Computed values

clean copper (111) surface, reaction HfCp(NMe2)3 → C11H22HfN3* + H* (by C-H scission; HfCp(NMe2)3 = (cyclopentadienyl)tris(dimethylamido)hafnium) at a full inhibitor layer of HCOOH (bound by HCOOH → CHO2* + ½ H2; 6.7 per nm²), less one molecule per cell,, surface cell area 1.48 nm², p = 10 Pa / transition-state theory on optB88-vdW//r2SCAN+rVV10 (remark: not checked against measurements; with estimated vibrations) / Arrhenius activation energy of the reaction from the adsorbed state at 250 °C: 0.34 eV / log10(k/s⁻¹) from the adsorbed state at 250 °C: 9.8 / log10(k_−1/s⁻¹) for the reverse step at 250 °C: 7.9 / log10 of the fraction of impinging molecules that react at 250 °C: 0.0
c-diindium trioxide, molybdenum at the indium position (Mo(In)), q = +3, 6-fold coordinated In site, host In–O bond lengths 2.13–2.23 Å / DFT-r2SCAN (remark: such values missed their lab check) / initial-state O 1s BE shift vs. the perfect crystal (avg. of 4 atoms, 1.9 Å from defect center): 2.25 eV / initial-state O 1s BE shift vs. the perfect crystal (avg. of 2 atoms, 2.2 Å from defect center): 1.38 eV / initial-state O 1s BE shift vs. the perfect crystal (avg. of 2 atoms, 3.8 Å from defect center): 1.10 eV
(100) HfF₄ surface, reaction Hf(acac)* + F* + Hacac(g) → Hf(acac)2* + HF(g) at a top Hf atom (originally bonded to 6 F), lateral cell area of 1.52 nm² / HSE06-D3(BJ)//r2SCAN+rVV10 (remark: not checked against measurements; a state may be metastable) / reaction energy ΔE for taking up the ligand: -0.13 eV
hydrogenated amorphous silicon carbonitride (a-SiCN:H, 21 at.% H, Si₄₆N₃₂C₂₆H₂₈ cell), one HF molecule, transition structure at the bottleneck site of one cell, centred 2.23 Å from the nearest atom of the original gas-free glass, encircled by 10 Si, 4 C and 6 N ring atoms, nearest contact hydrogen to hydrogen at 2.03 Å / r2SCAN+rVV10 (remark: the glass is a bond-switching model; for the intact gas, which may also react with the glass) / ω_harm of the guest (highest mode, fixed host): 3810 cm^-1 / harmonic vibrational frequency of the guest's 2nd highest mode with the glass atoms frozen: 450 cm^-1 / guest harm. vib. freq. (3rd highest, glass fixed): 280 cm^-1 / ω_harm of the guest (4th highest mode, fixed host): 150 cm^-1 / ω_harm of the guest (5th highest mode, fixed host): 60 cm^-1
amorphous ternary oxide containing indium and gallium in a mole ratio of 1 to 1, O atom (bonded to 4 In; 3.78 Å from the defect) at interstitial H (charge -1; as a hydroxyl; nearest metals Ga at 2.3 Å, In at 2.5 Å, In at 2.8 Å, In at 3.1 Å and In at 3.4 Å) / DFT-r2SCAN (remark: not checked against measurements; a learned potential made the glass; metals trap two of the electrons, and in HSE06 such forms are almost never as stable as charge +1; includes a lasting rearrangement of the glass; without the cell's charged background, about 0.2 eV higher per unit of positive charge; with the core hole its sign may differ) / initial-state O 1s core-level binding energy shift relative to the O average in the defect-free film: 0.04 eV / initial-state O 1s core-level shift (CLS) from the same atom's binding energy in the pristine structure: 0.11 eV
amorphous 3:2:1 indium-gallium-zinc oxide, In atom (bonded to 5 O; 3.32 Å from the defect) at interstitial H (charge +1; as a hydroxyl; nearest metals Ga at 2.4 Å, In at 2.6 Å, Zn at 2.6 Å, Ga at 2.8 Å and In at 3.1 Å) / DFT-r2SCAN (remark: not checked against measurements; a learned potential made the glass; without the cell's charged background, about 0.2 eV higher per unit of positive charge; with the core hole its sign may differ) / initial-state In 1s core-level binding energy shift relative to the In average in the defect-free film: 0.40 eV / initial-state In 1s core-level shift (CLS) from the same atom's binding energy in the pristine structure: 0.12 eV
O-site Cl in amorphous In-Ga mixed oxide ([In]:[Ga] = 1:2), charge +1, as a chloride ion, with Cl bonded to Ga at 2.32 Å, Ga at 2.35 Å / DFT-r2SCAN (remark: a learned potential made the glass) / wavenumber of the highest harmonic normal mode of the defect in a frozen host: 351 cm^-1 / net Bader charge of that chlorine atom: -0.67 e
amorphous Ta2O5 with 4.7 OH per nm², bis(ethylcyclopentadienyl)ruthenium adsorbed on a full inhibitor layer of butanethiol (bound by BuSH + OH* → C4H9S* + H2O; 3.1 per nm²), less one molecule per cell,, 1.27 nm² cell / ωB97M-V//r2SCAN+rVV10 (remark: not checked against measurements; one patch of a glass that a learned potential made; the slab has a lower form) / ΔE_ads for the molecularly adsorbed state (negative = stable): -1.56 eV
the gas-phase protolysis NiCp2 + HI → NiCpI + CpH / PBE0-D3(BJ)//ωB97X-D3(BJ) (remark: the same calculation in ωB97M-V missed its lab check on transition metals' reaction enthalpies) / Δ_rH(298 K): -17.3 kJ/mol
Co(CH₂CHCH₂)(CO)(a) → Co(CH₂CHCH₂)(a) + CO(a) on the cobalt (0001) surface / r2SCAN+rVV10//rev-vdW-DF2 (remark: the same calculation in rev-vdW-DF2 missed its lab check) / activation energy from the adsorbed reactant: 0.26 eV
aqueous conversion of [Co(C2HO4)(H2O)5]⁺ (octahedral, quartet, ligand bound by 1 carboxyl O, protonated at carboxyl O) to [Co(C2HO4)(H2O)4]⁺ (octahedral, quartet, ligand bound by 2 carboxyl O, protonated at carboxyl O), balanced by liquid water; ligand, in any protonation state: oxalate / ωB97M-V/SMD//B3LYP-D4 with no outer waters (remark: not checked against measurements) / standard free energy change ΔG° at 25 °C: -12.8 kJ/mol
antipolar orthorhombic (Pbca) HfO₂ where Y occupies 6.25% of the cation sites and the O sublattice has 1.56% compensating and 1.56% uncompensated vacancies, unstressed, disorder represented by a single Hf₃₀Y₂O₆₂ quasirandom cell / r2SCAN+rVV10 / Bader charge of Y (average): 2.25 e / Bader charge of Hf (average): 2.68 e / Bader charge of O (average): -1.37 e